Computed values

1. amorphous HfO<sub>2</sub> with 6.7 F/nm², top Hf atom (originally bonded to 5 F and 1 O) carrying 4 C2H5 (the surface has 4 F fewer), 1.19 nm² surface cell: r2SCAN+rVV10 (remark: a state may be metastable; one patch of a glass that a learned potential made; the surface is metastable, as it has a lower form) Bader charge q of the hafnium atom 2.43 e, combined Bader charge of the ligands -2.27 e, displacement of the Hf atom away from the surface 0.12 Å, length of the shortest bond between Hf and a surface atom 1.99 Å, remaining surface coordination of the Hf atom, ligands excluded 2